## NbIrCo in P6_3/mmc, no. 194, at 8 GPa
DFT-PBEsol results
volume: 13.3 Å³ per atom

## Hf2NiS4 in Cm, no. 8
DFT-HSE06 results
volume: 19.1 Å³ per atom

## CsSrH2F in P4/mmm, no. 123, at 1 GPa
BEEF-vdW results
volume: 22.8 Å³ per atom

## A15 Nb3Te
DFT-PBEsol results
volume: 17.8 Å³ per atom